Crystal, Space group, Case, Functional, Remark, Electron effective mass [m0], experimental value
indium sulfide, Cc, "[010] axis strained by -4.5%, remaining dimensions unchanged", HSE06 hybrid DFT, -, 0.23, -
La2GeBr2, R-3m, -, HSE06+D3, -, 0.39, -
C16H12O2, P21, -, DFT-LDA, doubtful, 4.76, -
As1 F5 Fr2 O1, I4mm, under an applied pressure of 4.5 GPa, r2SCAN meta-GGA, -, 0.69, -
As2 C2 O6 S2, C2/c, under an applied pressure of 6 GPa, r2SCAN+D3(BJ), doubtful, 2.46, -
C4H10N4S2, P21/c, -, HSE06+D3, -, 1.17, -
WSSe, P3m1, +1.5% biaxial strain in the (0001) plane, rev-vdW-DF2, -, 0.43, -
Ba1 C2 Ni1 O6, R-3m, -, r2SCAN-L, not the ground state; doubtful, 1.76, -
Be1 Mg1 S6 Zn4, Cm, under uniaxial strain of -2% in the [100] direction, r2SCAN meta-GGA, -, 0.25, -
Al1 Au1 Se4 Sn1, I-4, -, DFT (PBEsol), -, 0.08, -
C2H8CdI2N4S2, P21/c, -, r2SCAN+D3(BJ), -, 1.11, -
HfH2S2, C2/m, -, DFT-LDA, doubtful, 0.56, -
cadmium diarsenide, I4122, (100)-plane biaxial strain: -1.6%, GLLB-SC, -, 0.10, unstrained CdAs2 (I4122): electron mass 0.2 m_e
In1 S3 Sb1, P3m1, -, r2SCAN+D3(BJ), -, 0.26, -
ordered Hf0.75Zr0.25S2, R-3m, under uniaxial strain of +2.4% in the [1-100] direction, HSE06+D3, -, 0.49, -
Ag2 Cs3 K1 P2, Pm, -, r2SCAN meta-GGA, doubtful, 0.45, -
Hf2 S4 Se6 Sn3, P3m1, (0001)-plane biaxial strain: +1.5%, rev-vdW-DF2, -, 0.58, -
C18H10I2N2, P21/c, -, MVS, -, 3.31, -
Ag1 Cs4 Li3 Te8 Ti2, C2, (001)-plane biaxial strain: +1%, DFT (PBEsol), -, 1.87, -
Ba1 Hf4 O12 Sr3, Amm2, -, r2SCAN meta-GGA, -, 0.59, -
tristrontium tungstate, Fm-3m, under an applied pressure of 3 GPa, DFT-LDA, -, 0.72, -
Mg3 Mn1 O4, Pmmm, -, r2SCAN meta-GGA, -, 0.36, -
boron subarsenide, R-3m, shear strain of +2.25% between the [0001] and [11-20] directions, MS2, -, 0.33, -
Mg3HgZn2S6, P1, P1 order with 50% unlike pairs, DFT (PBEsol), -, 0.21, -
Ge2 O6 Sr1 Zn1, R-3, -, DFT (PBEsol), -, 0.36, -
Cs2Rb2HgSb2, R-3m, +1% biaxial strain in the (0001) plane, PBEsol+D3, -, 0.26, -
Au1 K1 O8 S2, P-1, -, DFT (PBEsol), doubtful, 4.21, -
Ge2 In1 O7 Sc1, C2, fixed YScGe2O7 cell, HSE06 hybrid DFT, -, 0.38, -
ordered PbSe0.5Te0.5, -, "2D slab, fixed Sn2SeTe cell", DFT-LDA, -, 0.13, -
C12H10Br2CdN2O4, P-1, -, DFT-LDA, doubtful, 5.67, -
cubic perovskite barium zirconate, -, "-3% biaxial strain in (110), no Poisson relaxation", TM, -, 0.48, -
Al1 B3 Ga2 N6, P-62m, -, rev-vdW-DF2, -, 0.64, -